Computed values

Ni₂GaGe₂ (space group No. 59)
functional: DFT-PBEsol
mean density of states in a window of roughly ±0.2 eV centred on EF: 0.357 states/eV per atom

titanium(II) telluride (space group No. 62)
functional: DFT (LDA)
remark: doubtful: it includes the strain energy of another functional's geometry
ΔEf: -0.7 eV atom⁻¹

orthorhombic perovskite CaVO₃, (100)-oriented surface, 5.3 Å film
functional: DFT-PBEsol
mean density of states in a window of roughly ±0.4 eV centred on EF: 0.374 states/eV per atom

TbRh₂B₂C (space group No. 139), (100)-oriented surface, 5.6 Å film
functional: DFT-PBEsol
total magnetic moment per atom: 1.0 μ_B/atom